Simulation summary

non-crystalline SiO₂ with 4.1 surface OH groups per square nanometer, reaction Ru(tmm)(CO)3 → Ru(tmm)(CO)2* + CO (Ru(tmm)(CO)3 = tricarbonyl(trimethylenemethane)ruthenium) at a full inhibitor layer of trimethoxy(phenyl)silane (bound by SiPh(OMe)3 + H* → SiC8H11O2* + CH4O; 2.1 per nm²), 1.45 nm² cell, gas at 10 Pa by transition-state theory on HSE06-D3(BJ)//r2SCAN+rVV10 (remark: not checked against measurements; one patch of a glass that a learned potential made; the slab has a lower form; with estimated vibrations) => log10(r_net / s⁻¹) per site at 150 °C, competing reactions neglected -26.2, log10(r_net / s⁻¹) per site at 250 °C, competing reactions neglected -21.5, log10(r_net / s⁻¹) per site at 350 °C, competing reactions neglected -18.3